According to r2SCAN, VW [Pm-3m] has a cell volume per atom of 14.4 Å^3/atom.
At the r2SCAN level, Fe3Rh [Fm-3m] shows a total magnetic moment per atom of 2.40 μ_B/atom. Experimentally, Fe0.75Rh0.25 (alloy) has a saturation moment per atom of 2.39 μB (0 K).
According to r²SCAN+rVV10, ScSiS3 [R-3] has a cell volume per atom of 21.2 Å^3/atom.
At the HSE06 level, Cs2Au2Hg [I4/mmm] shows a calculated E_g of 0.93 eV.
At the r²SCAN+U level, Na8ZnMn2O3F8 [P3m1] shows a cell volume per atom of 12.4 Å^3/atom.
According to r2SCAN, LaPdSb [P6_3mc] has a cell volume per atom of 25.5 Å^3/atom.
According to r2SCAN, the (110) surface plane of Ti12Mn12C5 [F-43m] has a surface formation energy of 2.32 J m⁻².
According to HSE06, Cs2Fe2HfO3(PO4)2 [P321] has a cell volume per atom of 17.0 Å^3/atom.
According to r²SCAN+rVV10, Zn2CrS4 [P1] has a cell volume per atom of 18.7 Å^3/atom.
At the r2SCAN level, the (231) surface of WTc4 [I4/m] shows an E_vac − E_F of 4.58 eV.
According to r2SCAN, Y2RuO5 [P6_3/mmc] has a formation enthalpy of -2.73 eV atom⁻¹.
According to r2SCAN, magnesium fluoride [Cmcm] has a calculated E_g of 6.86 eV. In the lab, MgF2 (P42/mnm) shows a band gap of 12.2 eV.
According to r2SCAN, ZrSi2N4 [P3_1] has a calculated density of 3.99 g/cm^3, an energy above the lowest-energy combination of other phases of 94 meV per atom and an atomisation energy per atom of 6.25 eV atom⁻¹.
At the HSE06 level, MoTcO5 [C2/c] shows a calculated E_g of 1.16 eV.
At the r²SCAN+rVV10 level, LaHfSbO6 [P312] shows a total magnetic moment per atom of 0.00 μ_B/atom.
At the r2SCAN level, Ga3AlO3 [P21/c] shows a cell volume per atom of 13.5 Å^3/atom.